Calculations on zircon-type VScO4 with GGA-PBEsol yield a density ρ of 3.82 g/cc. As measured, VScO4 (I41/amd) has a density of 3600 kg/m³.

With PBE0, we obtain for chalcopyrite AlAgTe2 a ΔEf of -0.5 eV/atom.